orthorhombic O$_{5}$SrV$_{2}$ (Pmmn) by r2SCAN+U => B$_{0}$ 71 GPa
rock-salt CaTe (Fm-3m) by r²SCAN => B$_{0}$ 40 GPa [observed: bulk modulus = 42 GPa (rock-salt)]
Na2PtTe2 (Cmc21) by r2SCAN+rVV10 => B$_{0}$ 31 GPa
CaAg2Zn3 (P6/mmm) by r²SCAN => B$_{0}$ 76 GPa